Calculated properties

Task: estimate the transition-state theory on ωB97M-V//r2SCAN+rVV10 result for TiI4 adsorbed on SiOCH model surface of methylated a-SiO2 (2.8 Si-CH3/nm², 1.4 OH/nm²) (1.45 nm² cell) (remark: not checked against measurements; one patch of a glass that a learned potential made; the slab may have a lower form).
Answer: kB T² d ln k_des/dT for molecular desorption at 250 °C 0.57 eV, log10 of the first-order rate constant for molecular desorption in s⁻¹ at 150 °C 10.4, log10 of the first-order rate constant for molecular desorption in s⁻¹ at 250 °C 11.8 and log10 of the first-order rate constant for molecular desorption in s⁻¹ at 350 °C 12.6